DFT results

Calculations on the Pt2Ge/GaAs(110) interface with r²SCAN with HSE06 band edges (remark: this method failed a lab check: a barrier's change between two contacts on one III–V crystal; this method failed a lab check: a barrier's change between two nitrides or other such compounds on Si or Ge) yield an Ec − EF at the interface of 0.692 eV and an EF − Ev at the interface of 0.533 eV.

With r²SCAN+rVV10 with HSE06 band edges, we obtain for Ta2Se/single-layer InSe (remark: this method failed a lab check: a barrier's change between two contacts, against spectra) an Ec − EF at the interface of 0.0796 eV and an EF − Ev at the interface of 2.33 eV.

Calculations on a tetragonal Sm2O2Te(101)/orthorhombic SrZnO2(100) junction with r²SCAN+rVV10 with HSE06 band edges (remark: 4f levels left out) yield an Ev(Sm2O2Te) - Ev(SrZnO2) of 1.73 eV and an Ec(Sm2O2Te) - Ec(SrZnO2) of -0.0995 eV.

With r²SCAN+rVV10 with HSE06 band edges, we obtain for a cubic PbS(100)/orthorhombic BaTiO3(010) junction, coincidence cell 2 an Ev(PbS) - Ev(BaTiO3) of 2.66 eV and an Ec(PbS) - Ec(BaTiO3) of -0.414 eV.

With r²SCAN+rVV10 with HSE06 band edges, we obtain for cubic TiN(100)/hexagonal WSe2(0001) (remark: this method failed a lab check: a barrier's change between two metals on one substrate) an Ec − EF at the interface of 0.332 eV and an EF − Ev at the interface of 1.08 eV.

With r²SCAN+rVV10, we obtain for a film of cubic HoTe(100) on cubic BaZrO3(100) (remark: this method failed a lab check: work of separation) an interface separation energy of 0.907 J m⁻².

With r²SCAN+rVV10, we obtain for a film of cubic NbN(100) on orthorhombic NiSi(111) an interface separation energy of 2.48 J m⁻², a shortest interatomic distance across the interface of 1.90 Å and a contact potential difference Φ(NbN) − Φ(NiSi) of -1.43 eV.

Calculations on Fm-3m GeTe(100) on P4/nmm PbBrF(001) with r²SCAN+rVV10 yield an interface separation energy of 0.387 J m⁻², a shortest interatomic distance across the interface of 3.18 Å and an interface dipole (ID) of -0.289 eV.

With r2SCAN, we obtain for Ti6AlGe (space group P-6m2) a ρ_calc of 4.95 g cm⁻³, a decomposition energy (negative if stable) of 34 meV per atom, a cohesive energy per atom of 4.81 eV atom⁻¹ and a DOS at EF of 0.61 per eV per atom.

Calculations on Bi(0001) on Li2O(110) (antifluorite structure) with r²SCAN+rVV10 (remark: this method failed a lab check: a work of adhesion's change between two substrates) yield a work of interfacial separation per unit area of 0.340 J m⁻², a W_adh (upper limit 2 × metal surface energy) of 0.339 J m⁻² and a wetting angle of 84.8 degrees.

Calculations on P-3m1 BaMg2As2(10-11) on I-42m Cu2CdSiTe4(001) with r²SCAN+rVV10 yield an interface separation energy of 0.696 J m⁻², a shortest interatomic distance across the interface of 2.37 Å and an interface dipole (ID) of -0.868 eV.

With r²SCAN+rVV10, we obtain for a film of fcc Pd(100) on tetragonal BaSrTi2O6(110) [perovskite (100)] (remark: this method failed a lab check: work of separation) an interface separation energy of 1.93 J m⁻².